Ni2Si (Pnma), added Ir atom, having taken the site of one Ni, which it pushed off by r2SCAN => Ir Bader charge -1.54 e, local magnetic moment on Ir 0 μ_B, defect relaxation volume 22.4 Å3, shortest iridium-silicon distance 2.36 Å, shortest iridium-nickel distance 2.65 Å
iridium interstitial in amorphous SnO2, charge state -1, averaged over cells by r2SCAN (remark: a learned potential made the glass; a saddle is unconfirmed) => Bader net charge q_B of Ir at the top of the migration barrier 0.64 e, M_tot (migration transition state) 0.0 μ_B, distance from Ir to its nearest atom at the transition state of migration 2.05 Å, transition-state strain energy of the glass matrix for migration 5.45 eV
MoSi2 (I4/mmm, tetragonal), Ir diffusing by the vacancy mechanism, replacing molybdenum, with a molybdenum-site vacancy as its partner by r2SCAN => q_Bader(Ir) at the transition state -1.49 e, magnetic moment of Ir at the transition state 0 μ_B, relaxation volume ΔV_rel at the transition state 7.6 Å3, shortest Ir–Si separation in the transition-state geometry 2.50 Å, shortest Ir–Mo separation in the transition-state geometry 3.02 Å
TiB2 (P6/mmm, hexagonal), migration of the Ir interstitial by r2SCAN => q_Bader(Ir) at the transition state -1.05 e, magnetic moment of Ir at the transition state 0 μ_B, relaxation volume ΔV_rel at the transition state 26.7 Å3, shortest Ir–B separation in the transition-state geometry 1.96 Å, shortest Ir–Ti separation in the transition-state geometry 2.10 Å
uncovered (111) face of iridium, surface Ir atom (bonded to 9 Ir, and to N of the adsorbate; 0.1 Å above the adsorbate-free surface's top heavy atom) beside intact adsorbed MeNH2, adsorption density 0.98 nm⁻² by r²SCAN on r²SCAN+rVV10 geometries => Bader effective charge of iridium in the ground state 0.12 e, Bader atomic charge q(Ir) in the core-hole final state, hole charge counted -0.04 e
an extra Ir atom in porous organosilicate glass (SiCOH) with two methyl groups to three Si, charge +1, mean over cells by r2SCAN (remark: the glass is a bond-switching model) => Bader charge of Ir at the start of migration 0.09 e, M_tot at the migration IS 0.0 μ_B, distance between Ir and the closest neighboring atom in the initial configuration for migration 1.55 Å, E_strain of the glass (initial state of migration) 8.41 eV
Ta (Im-3m), Ir migration by the vacancy mechanism, on Ta's site, paired with a vacancy of Ta by r2SCAN => QTAIM charge of Ir in the ground-state configuration -2.08 e, magnetic moment of Ir in the lowest-energy state 0 μ_B, ground-state relaxation volume -13.2 Å3, d_min(Ir-Ta) in the lowest-energy configuration 2.80 Å